DFT results

formula  system  functional  surface energy per unit area [J/m2]
B20 NiSi(001) surface  thickness t = 9.0 Å  SevenNet-0 (machine-learned potential)  0.65